Computed values

GGA-PBEsol gives the band of the rock of SiH3 bonded to Si (2 modes per cell) at the reacting site after the step Si2H6(g) → Si2H5* + H* (at an adatom and the nearest rest atom (bare Si and bare Si)) on clean Si(111)-2×2 with adatoms (cell area 1.5 nm²) (remark: not checked against measurements; the product may have lower forms) an IR intensity per cell with the field normal to the surface of 12 km/mol.
GGA-PBEsol gives the band of the O-H stretch of hydrogen-bonded OH bonded to Si (the lower in wavenumber of 2 such; one mode per cell) at the reacting site after the step O-H* + Mo(NtBu)2(NMe2)2 → O-Mo(NtBu)2(NMe2)* + HNMe2 on α-cristobalite SiO2(101) slab bearing 4.9 single silanols (≡Si-OH) per square nanometer of surface (cell area 1.6 nm²) (remark: not checked against measurements; the product may have lower forms; rough, from few k-points) an IR band intensity per simulation cell (sum over both field directions parallel to the surface) of 2300 km/mol.